Simulation summary

## Cd3ZnS2Te2 (space group P3m1), at 3 GPa
DFT-HSE06 results
volume change: -5.244 %

## Hf2ZrRu3Fe3Si3 (space group Imm2, #44)
MACE-MPA-0 (machine-learned potential) results
bulk modulus B0: 204 GPa

## RbNa2AgO2 (space group Pnnm, #58)
MACE-MPA-0 (machine-learned potential) results
min. optical phonon freq. at Γ (imag. as negative): 42.15 cm⁻¹

## AlB2-type MgB2 (space group P6/mmm)
DFT-PBEsol results
phonon resistivity ρph perpendicular to c at room temperature: 5.881 μΩ·cm
e-ph resistivity at room temperature (I ∥ c): 5.605 μΩ·cm
dimensionless electron–phonon coupling λel-ph: 0.593
average distance an electron travels between collisions at room temperature: 19.41 nm
measured: resistivity = 16 μΩ cm (single crystal, 270 K, approximate), resistivity = 14.4 μΩ cm (polycrystal, 300 K, fully dense, minor MgO, four-probe), electron–phonon coupling constant = 0.9 (by McMillan's formula, from measured Tc and average phonon energy, mu* = 0.1 assumed)

## Zr4PdAg (space group P4/mmm, #123)
r2SCAN+D3(BJ) results
V/N: 20.3 A^3/atom

## Sc2HfInC (space group P4/mmm), +0.5% uniaxial strain along [110]
DFT-r2SCAN results
unit-cell edge length a: 4.532 angstrom
cell length c: 4.509 angstrom
crystal density: 7.088 g/cm^3
average distance from each atom to its closest neighbor: 2.447 angstrom
smallest first-neighbour distance of indium: 3.195 angstrom
maximum distance from In to its first-shell neighbors: 3.214 angstrom

## TlPS2Se2 (space group C2, #5)
TM results
theoretical energy gap: 0.98 eV

## Nb4VCr (space group Amm2, #38)
PET-OMat-S (machine-learned potential) results
modulus of rigidity (Hill average): 21.24 GPa
Hill Young's modulus EH: 61.26 GPa
maximum zone-centre phonon frequency ω_max of the modelled cell: 252.0 cm⁻¹
formation energy referenced to the Cmmm phases of V5Cr and Nb5Cr: 26.16 meV per atom
VRH Poisson's ratio: 0.442
polycrystalline longitudinal sound velocity: 5.055 km s⁻¹

## Ag5Sn (space group C2, #5)
AM05 results
theoretical energy gap: 0.00 eV

## Ti2Ni (space group I4/mcm, #140)
DFT-HSE06 results
theoretical energy gap: 0.00 eV

## Mg2AuRh (space group P4/mmm)
DFT-PBEsol results
remark: without LO-TO splitting
highest phonon wavenumber at q = 0 (without LO–TO splitting): 318 cm⁻¹

## MnCoPtNi (space group Pmmm, #47), -0.75% (001) biaxial strain
DFT-PBEsol results
remark: without LO-TO splitting
highest phonon wavenumber at q = 0 (without LO–TO splitting): 276 cm⁻¹

## SrLaAgSSe2 (space group Cmcm)
PET-OMAD-S (machine-learned potential) results
modulus of rigidity (Hill average): 20.95 GPa
Hill Young's modulus EH: 54.26 GPa
VRH Poisson's ratio: 0.295
polycrystalline longitudinal sound velocity: 3.547 km s⁻¹
aggregate shear-wave velocity VS: 1.912 km s⁻¹
Debye characteristic temperature from elastic data: 216.4 K

## TiZrSSe3 (space group P1, #1)
r2SCAN+D3(BJ) results
maximum zone-centre phonon frequency ω_max of the modelled cell: 323.9 cm⁻¹

## Mg5ZnS2Te4 (space group P3m1, #156), +2.4% (0001) biaxial strain
DFT-HSE06 results
unit-cell edge length a: 4.439 angstrom
cell length c: 21.07 angstrom
crystal density: 3.517 g/cm^3
average distance from each atom to its closest neighbor: 2.611 angstrom
smallest first-neighbour distance of sulfur: 2.348 angstrom
maximum distance from S to its first-shell neighbors: 2.629 angstrom

## PtCuAl2 (space group P-6m2, #187)
DFT-HSE06 results
remark: doubtful
average Fermi velocity: 9.335 10⁵ m/s

## Zr2Ru (space group P-3m1, #164)
PET-MAD-S 1.6 (machine-learned potential) results
min. optical phonon freq. at Γ (imag. as negative): 121.2 cm⁻¹

## CaLaPdZn (space group F-43m, #216), cell parameters taken from CaLaPdAu
revTPSS results
D(E) averaged from about 0.2 eV below to about 0.2 eV above EF: 0.701 states/eV per atom
average Fermi velocity: 4.649 10⁵ m/s

## zincblende CdS (space group F-43m, #216), ε = +2% along [001], all other strain components zero
DFT-PBEsol results
E_strain: 2.263 meV per atom
uniaxial stress (tension positive): 1.458 GPa

## MgZn3STe3 (space group R3m, #160)
DFT-r2SCAN results
average electron effective mass: 0.16 m_0

## Zr2Ti3Ir (space group R-3m, #166)
DFT-HSE06 results
theoretical energy gap: 0.00 eV

## Lu2CuAu (space group Fm-3m, #225), cell parameters taken from Y2CuAu
DFT-HSE06 results
D(E) averaged from about 0.2 eV below to about 0.2 eV above EF: 0.466 states/eV per atom
average Fermi velocity: 6.283 10⁵ m/s

## RbAg2AuS2 (space group C2/m, #12), +1.6% (010) biaxial strain, out-of-plane dimension fixed
DFT-HSE06 results
theoretical direct band gap: 2.996 eV

## MgCd3S3Se (space group P3m1), +2.4% biaxial strain in the (0001) plane, other dimensions held
DFT-r2SCAN results
E_strain: 11.38 meV per atom
direction-averaged in-plane stress σip (positive for tension): 2.826 GPa